When YCu3S3 (P-31m) is calculated with r2SCAN, the nearest neighbours (Cu–S) is 2.31 Å and the nearest neighbours (Y–S) is 2.75 Å.
We ran r2SCAN on Pd2AgAs (Cmcm) and found that its states at the Fermi level per eV per atom of its element (Pd 4d) is 0.25, its states at the Fermi level per eV per atom of its element (Ag 4d) is 0.046, its states at the Fermi level per eV per atom of its element (As 4s) is 0.057 and its states at the Fermi level per eV per atom of its element (As 4p) is 0.45.